Simulation summary

cubic Ni₆Ga₂O₇ (space group Fm-3m) was studied in r2SCAN (remark: the magnetic order is undecided), where its net magnetic moment μ equals 0.00 μB per atom.

hexagonal Zr₄AlPb₂N₂ (space group P6₃/mmc) was studied in r2SCAN, where its net magnetic moment μ equals 0.00 μB per atom.

hexagonal Ho₂Ni₁₂As₇ (space group P-6) was studied in r2SCAN (remark: 4f moments left out), where its net magnetic moment μ equals 0.00 μB per atom.

orthorhombic Na₂Si₄O₉ (space group Ccc2) was studied in r²SCAN+rVV10, where its net magnetic moment μ equals 0.00 μB per atom.

Within r2SCAN, trigonal Gd₅Rh₁₁ (space group P3m1) (remark: the magnetic order is undecided) is found to have a net magnetic moment μ of 2.18 μB per atom.

Within r2SCAN, rhombohedral Pb(CO₃)₂ (space group R-3) is found to have a net magnetic moment μ of 0.00 μB per atom.

Within r²SCAN+D4, trigonal Al₂ZrTe₄ (space group P-3m1) is found to have a net magnetic moment μ of 0.00 μB per atom.

monoclinic CuGa₁₅As₁₅I (space group Cm) was studied in r²SCANh, where its net magnetic moment μ equals 0.00 μB per atom.